Calculated properties

Bi2GaI4 (No. 113) by r2SCAN → spectral bandwidth of optical hyperbolicity 0.09 eV, CIELAB chroma C*ab 1, perceptual lightness L* 64, color coordinate a* 0.00, CIELAB b* 0.0, lowest of the three principal plasma energies 0.28 eV
Lu2Ir5InB2 (No. 65) by r2SCAN → V/N 15 Å³ per atom